Simulation summary

[HSE06] BaCuBiS3 (P21/m, No. 11), +1.5% uniaxial strain parallel to [010]: calculated lowest direct band-gap energy E_dir = 1.810 eV
[HSE06] rhombohedral sodium azide: calculated lowest direct band-gap energy E_dir = 5.779 eV, harmonic mean of the directional hole effective masses = 2.081 m_e
[HSE06+D3] C6H8As2O4S (P21/m, No. 11) (remark: doubtful: two programs disagree under rVV10): calculated lowest direct band-gap energy E_dir = 1.899 eV
[DD-r²SCANH] wurtzite-derived Mg2SbN3: calculated lowest direct band-gap energy E_dir = 3.196 eV